According to PBEsol, tetragonal MgAuZn2 (P4/mmm) has an elastic constant C13 of 76.27 GPa, an elastic constant C33 of 123.2 GPa, an elastic constant C44 of 31.57 GPa, a Drude plasma energy (mean over directions) of 8.939 eV, a Drude plasma energy (in the basal plane) of 9.048 eV and a Drude plasma energy (along c) of 8.716 eV.